{"formula": "clean Si(111)-2×2 with adatoms", "case": "band of the symmetric B-H stretch of BH3 bonded to Si (one mode per cell) at the reacting site after the step B2H6(g) → BH3* + BH3(g) (at an adatom and the nearest rest atom (bare Si and bare Si)), cell area 1.5 nm²", "xc": "rev-vdW-DF2", "remark": "not checked against measurements; the product may have lower forms", "I_IR per cell (E ⊥ surface) [km/mol]": 16}
{"formula": "a-SiO2 (4.1 OH/nm²)", "case": "band of the symmetric Si-Cl stretch of Cl bonded to Si (mixed with the skeletal bend at SiH bonded to two Cl and O; one mode per cell) at the reacting site before the step O-SiHCl2* + H2O → O-SiHCl(OH)* + HCl (earlier: SiHCl3 binds at O-H and loses Cl as HCl), cell area 1.5 nm²", "xc": "r2SCAN+rVV10", "remark": "not checked against measurements; one small patch, and a learned potential made the glass; less sure, as it couples to atoms that were held", "I_IR per cell (E ⊥ surface) [km/mol]": 0.0}
{"formula": "β-Si3N4(0001) with NH2 and NH coverages of 6.0 and 6.0 nm⁻²", "case": "band of the symmetric Mo-Cl stretch of Cl bonded to Mo (one mode per cell) at the reacting site before the step N-MoCl4* + NH3 → N-MoCl3(NH2)* + HCl (earlier: MoCl5 binds at N-H and loses Cl as HCl; one surface proton had also moved), cell area 1.5 nm²", "xc": "PBEsol", "remark": "not checked against measurements; less sure, as it couples to atoms that were held", "I_IR per cell (E ⊥ surface) [km/mol]": 10}
{"formula": "hydroxylated (-111)-oriented monoclinic HfO2 surface with 2.3 × 10¹⁴ terminal and 2.3 × 10¹⁴ bridging OH per cm²", "case": "band of the C-C stretch of CH bonded to two C (mixed with the bend of CH bonded to two C; the highest in wavenumber of 3 such; 2 modes per cell) at the reacting site after the step OH* + aniline → NHPh* + H2O, cell area 1.3 nm²", "xc": "r2SCAN+rVV10", "remark": "not checked against measurements; the product may have lower forms", "I_IR per cell (E ⊥ surface) [km/mol]": 23}
{"formula": "Al2O3 (amorphous, F coverage 7.2 nm⁻²)", "case": "band of the antisymmetric Al-F stretch of F bonded to two Al (mixed with the motion of the slab's own bonds; one mode per cell), cell area 1.1 nm²", "xc": "rev-vdW-DF2", "remark": "not checked against measurements; one small patch, and a learned potential made the glass; less sure, as it couples to atoms that were held", "I_IR per cell (E ⊥ surface) [km/mol]": 1.6}
{"formula": "(NH2 + H)/AlN(10-10) at full coverage (one NH2 atop each surface Al, one H atop each surface N)", "case": "band of the rock of CH3 bonded to N (mixed with the rock of CH3 bonded to C; the highest in wavenumber of 3 such; 3 modes per cell) at the reacting site after the step N-H* + Hf(NEtMe)4 → N-Hf(NEtMe)3* + HNEtMe, cell area 0.9 nm²", "xc": "rev-vdW-DF2", "remark": "not checked against measurements; the product may have lower forms", "I_IR per cell (E ⊥ surface) [km/mol]": 4.4}